Simulation summary

Task: estimate the transition-state theory on rev-vdW-DF2//r2SCAN+rVV10 result for MoO2Cl2 adsorbed on a full inhibitor layer of butylamine (bound by BuNH2 + OH* → C4H10N* + H2O; 3.6 per nm²) on a-Al$_{2}$O$_{3}$ (7.2 OH/nm²) (1.11 nm² slab cell, gas phase at 10 Pa) (remark: not checked against measurements; one patch of a glass that a learned potential made; the slab has a lower form; with estimated vibrations).
Answer: log10 of the equilibrium fractional coverage by the intact molecule, ignoring reactions (400 °C) -7.9

Task: estimate the B2GP-PLYP-D3(BJ)//ωB97X-D3(BJ) result for electron attachment to an isolated GeCl(OH)$_{2}$ molecule with dissociation into neutral GeCl(OH) and the OH⁻ anion (remark: not checked against measurements).
Answer: thermochemical threshold energy at 0 K 0.35 eV

Task: estimate the r2SCAN-D4//PBE0-D3(BJ) result for the gas-phase reaction La(iPr-amd)3 + H2O → La(OH)(iPr-amd)2 + HiPr-amd (iPr-amd: N,N'-diisopropylacetamidinato) (remark: not checked against measurements; the saddle lies below the separated products; the reactants first form a complex; the barrier from the reactants' complex may be much higher).
Answer: activation enthalpy at 298 K (one step, from separated reactants) -73.9 kJ/mol

Task: estimate the LAK on r2SCAN geometries result for a Zn atom (neighbours O at 1.94, 1.95 and 2.01 Å; nearest metal Ga at 2.90 Å; 1.91 Å from the defect) at an O vacancy (charge +1; the missing O was bonded to 2 Ga and 2 Zn; nearest metals Ga at 1.6 Å, Zn at 1.9 Å, Zn at 2.4 Å, Ga at 2.4 Å and Zn at 3.5 Å) in a-InGaZnO$_{4}$ (remark: not checked against measurements; a learned potential made the glass; the isotropic part lacks core polarization; this form is never the stable one in HSE06).
Answer: isotropic ⁶⁷Zn hyperfine coupling 196 MHz, principal ⁶⁷Zn hyperfine value (smallest in size) 184 MHz, principal ⁶⁷Zn hyperfine value (middle in size) 188 MHz and principal ⁶⁷Zn hyperfine value (largest in size) 215 MHz

Q: What does vdW-DF2 give for HfCl$_{4}$ adsorbed on the clean NiSi(010) surface, indexed in the Pnma setting with b shortest (coverage 0.89 × 10¹⁴ cm⁻², molecular state) (remark: the thin slab distorts; the surface is metastable, as it has a lower form)?
A: The shortest bond from adsorbate Hf to surface Ni is 2.64 Å.

Task: estimate the r2SCAN+rVV10 result for La-substituted wurtzite Al$_{0.83}$Sc$_{0.17}$N (4.17% cation-site substitution) (relaxed lattice parameters and positions (zero stress), one Al$_{38}$Sc$_{8}$La$_{2}$N$_{48}$ SQS, no configurational averaging).
Answer: effective coordination number of Al 4.0, mean bond length of Al 1.906 Å, effective coordination number of La 4.0, mean bond length of La 2.300 Å, effective coordination number of Sc 4.0 and mean bond length of Sc 2.071 Å

Task: estimate the r2SCAN+rVV10 result for the reaction O-H* + PH2(tBu) → O-PH(tBu)* + H2 (PH2(tBu) = (tert-butyl)phosphine) on a-HfO$_{2}$ (6.7 OH/nm²) (1.19 nm² supercell) (remark: not checked against measurements; one patch of a glass that a learned potential made).
Answer: reaction energy (from the separated reactants to the separated products, with the surface annealed) -0.50 eV

Q: What does r2SCAN on HSE06 geometries give for a vacancy complexed with oxygen at an interstitial site in diamond-cubic germanium [Fd$\bar{3}$m] (at the measured lattice, charge -1, spin 1/2, about Cs symmetry, nucleus: Ge with 4 Ge at 2.45 to 2.48 Å, 6.5 Å from the atom with the most spin) (remark: probably depends on the cell's size; sensitive to the k-mesh)?
A: The net spin on the atom (in its Voronoi cell) is 0.015 electrons.

Q: What does r²SCAN give for a free-standing [100] nanowire (d = 0.48 nm) of cubic AlIr [Pm$\bar{3}$m] (4-atom Al$_{2}$Ir$_{2}$ repeat unit, axial transport at 300 K) (remark: not checked against measurements; magnetic here, unlike the bulk, perhaps spuriously)?
A: The ballistic conductance (Fermi level shifted by -0.2 eV) is 2.00 G₀, the ballistic conductance (Fermi level shifted by -0.1 eV) is 2.00 G₀, the ballistic conductance (Fermi level shifted by +0.1 eV) is 2.00 G₀ and the ballistic conductance (Fermi level shifted by +0.2 eV) is 1.98 G₀.

Task: estimate the DD-PBE0 on HSE06 geometries result for iron at an interstitial site complexed with hydrogen at an interstitial site in silicon-I (Q = +2, S = 3/2, point group ~Cs).
Answer: net spin on all the Fe atoms 2.50 electrons, net spin on all the H atoms 0.00 electrons and net spin on all the Si atoms 0.49 electrons

Task: estimate the ωB97M-V//PBE0-D3(BJ) result for the gas-phase reaction AlCl2(acac) → AlCl2 + acac (acac: acetylacetonato) (remark: not checked against measurements).
Answer: bond dissociation enthalpy at 298 K 590.9 kJ/mol, Gibbs energy of reaction at 298 K and 1 bar 526 kJ/mol, Gibbs energy of reaction at 500 K and 1 bar 482 kJ/mol and Gibbs energy of reaction at 700 K and 1 bar 437 kJ/mol

Q: What does r2SCAN-D4//ωB97X-D3(BJ) give for the gas-phase dissociative electron attachment e⁻ + ZnEt(OEt) → Zn(OEt)⁻ + C2H5 (remark: not checked against measurements)?
A: The thermochemical threshold energy at 0 K is 1.12 eV.